{"formula": "SnWS4", "sg": "Cm, no. 8", "xc": "rVV10", "remark": "without LO-TO splitting", "highest zone-center phonon [cm⁻¹]": 371}
{"formula": "MgAu3In2", "sg": "P-3m1, no. 164", "xc": "PBEsol", "remark": "doubtful: it relaxed to a cell whose proportions differ from the given one's by over 8%; without LO-TO splitting", "highest zone-center phonon [cm⁻¹]": 210}
{"formula": "ordered Hg0.5Zn0.5Se", "sg": "Pmn2_1, no. 31", "xc": "r2SCAN", "remark": "without LO-TO splitting", "highest zone-center phonon [cm⁻¹]": 214}
{"formula": "Ti3Nb2Cu", "sg": "P4/mmm", "xc": "PBEsol", "remark": "without LO-TO splitting", "highest zone-center phonon [cm⁻¹]": 244}
{"formula": "TiMo3CN3", "sg": "Pm-3m", "xc": "SevenNet-l3i5 (machine-learned potential)", "remark": "without LO-TO splitting", "highest zone-center phonon [cm⁻¹]": 399}
{"formula": "AlB2-type TiB2", "sg": "P6/mmm, no. 191", "case": "-1.5% [11-20] uniaxial strain", "xc": "r2SCAN", "remark": "without LO-TO splitting", "highest zone-center phonon [cm⁻¹]": 940}
{"formula": "MoCr7", "sg": "I4/mmm, no. 139", "case": "-2% (001) biaxial strain", "xc": "r2SCAN", "remark": "without LO-TO splitting", "highest zone-center phonon [cm⁻¹]": 350}
{"formula": "InGaTe3", "sg": "Cmc21", "case": "+1.5% uniaxial strain along [100]", "xc": "r2SCAN+D3(BJ)", "remark": "without LO-TO splitting", "highest zone-center phonon [cm⁻¹]": 231}